First-principles data

HSE06 on r²SCAN geometries predicts that an In atom (neighbours O at 2.06, 2.08, 2.10 and 2.23 Å; nearest metal Zn at 3.00 Å; 2.46 Å from the defect) at an O vacancy holding two H (charge +1; as H2; the missing O was bonded to 2 In, 1 Ga and 1 Zn; nearest metals Zn at 2.2 Å, Ga at 2.3 Å, In at 2.6 Å, In at 2.6 Å and Ga at 3.2 Å) in amorphous InGaZnO4 of low density (4.75 g/cm³) (remark: not checked against measurements; a learned potential made the glass; this method's Ga and In couplings were 30 to 70% too small in two measured radicals; the isotropic part lacks core polarization; this form is never the stable one in HSE06) has an isotropic ¹¹⁵In HFCC of 130 MHz, a ¹¹⁵In HFCC (smallest-magnitude principal component) of 121 MHz, a principal ¹¹⁵In hyperfine coupling constant of intermediate magnitude of 123 MHz and a ¹¹⁵In hyperfine coupling tensor principal component (largest in magnitude) of 145 MHz.